Simulation summary

formula; case; method; remark; core-level Cl 2p3/2 binding-energy shift (relative to Cl bonded to S in gaseous SOCl2, after adding the adsorbate-free surface's work function) [eV]; initial-state part of the Cl 2p3/2 shift (relative to Cl bonded to S in gaseous SOCl2, after adding the adsorbate-free surface's work function) [eV]; final-state (screening) part of the Cl 2p3/2 shift (relative to Cl bonded to S in gaseous SOCl2, after adding the adsorbate-free surface's work function) [eV]
bare Pnma-NiSi(010) (shortest cell edge along b); "Cl atom (bonded to Si of the surface; one of 2 alike) of reacted SOCl2 (split into OS (on Ni and Si) and 2 × Cl (on Si)), adsorbate coverage of 0.89 per nm²"; r2SCAN ΔSCF on r2SCAN+rVV10 geometries; "not checked against measurements; the thin slab distorts; the surface is metastable, as it has a lower form; other products may be lower"; -3.28; -1.09; -2.19